DFT results

At the rev-vdW-DF2 level, substitutional Ti on the B site (Ti_B) in freestanding monolayer h-BN shows a ground-state charge for electron chemical potential at midgap of 0.00 e. At the dielectric-dependent range-separated hybrid r²SCAN level, interstitial W inside the layer in free-standing monolayer WSe2 (2H) under 2% biaxial compression (remark: a charge is only barely stable) shows a ground-state charge for electron chemical potential at midgap of 0.00 e, a most positive stable charge state of 2 e and a lowest thermodynamically stable charge state of -1 e. According to r²SCAN+rVV10, free-standing 2H-MoS₂ monolayer with C at the S site has a ground-state charge for electron chemical potential at midgap of 0.00 e.